DFT results

When BaFeH8 (space group I-4m2) is calculated with r2SCAN, the net spin moment is 0.00 μ_B/atom.